Calculations on the (101) surface of Ti5CuAl4 (P4/mmm) (5.5 Å film) with HSE06 hybrid DFT yield a computed electronic band gap of 0.00 eV. With r2SCAN meta-GGA, we obtain for a (11-20)-oriented La2Pt3PdSn2 surface (P3m1) (d_slab = 9.2 Å) a computed electronic band gap of 0.00 eV. With HSEsol+SOC, we obtain for a (10-10)-oriented NbAu2 surface (P6/mmm) (d_slab = 8.0 Å) a computed electronic band gap of 0.00 eV. Calculations on a (010)-oriented MgNiIn surface (Pnma) (d_slab = 6.4 Å) with HSE03 yield a computed electronic band gap of 0.00 eV. Calculations on ZnHg2Se3 (P1) with HSE06+D3(BJ) yield a computed electronic band gap of 1.06 eV. With HSEsol, we obtain for Co6PdNi (P3m1) a computed electronic band gap of 0.00 eV. With r2SCAN meta-GGA, we obtain for a (0001)-oriented film of Sc4Ir2Si (thickness: approx. 15 Å, indexing: ordered cell) a computed electronic band gap of 0.00 eV. With optB88-vdW, we obtain for LiAgLu2Te4 (P2/m) a computed electronic band gap of 0.74 eV. Calculations on a (101)-oriented ordered Mg2In2.5Ga0.5 surface (P4/mmm) (d_slab = 12.8 Å) with HSE12s yield a computed electronic band gap of 0.00 eV. With r2SCAN+SOC, we obtain for the (100) surface of BaAu3Ge (I4mm) (9.5 Å film) a computed electronic band gap of 0.00 eV. Calculations on a (100)-oriented film of CuGa2AsTe2 (approximately 10 Å thick, indexed in the ordered unit cell, with P on the outermost As sites) with HSE06 hybrid DFT yield a computed electronic band gap of 0.41 eV. Calculations on forsterite (magnesium orthosilicate) with BLYP+D3(BJ) yield a computed electronic band gap of 5.12 eV. Experimentally, it has a band gap of 8.4 eV (forsterite, single crystal).